Formula	System	Method	Bader charge of Al (one atom 1.5 Å from the defect's centre) [e]	Bader charge of Al (one atom 1.7 Å from the defect's centre) [e]	Bader charge of Al (one atom 2.3 Å from the defect's centre) [e]	Bader charge of O (one atom 2.4 Å from the defect's centre) [e]	Bader charge of Al (one atom 2.4 Å from the defect's centre) [e]	Bader charge of O (one atom 2.5 Å from the defect's centre) [e]
α-Al2O3	defect pair of a H interstitial defect and an O vacancy defect, q = -1	r2SCAN	1.34	2.46	2.41	-1.67	2.35	-1.67